## amorphous Al2O3 surface with 7.2 F atoms per nm², reaction F* + aniline → NHPh* + HF, cell footprint 1.11 nm²
r²SCAN+rVV10 results
remark: one patch of a glass that a learned potential made; the slab has a lower form
transition-state Bader charge of the reacting Al atom: 2.58 e
transition-state Bader charge of the reacting F atom: -0.79 e
transition-state Bader charge of the reacting N atom: -1.49 e
transition-state Bader charge of the reacting H atom: 0.68 e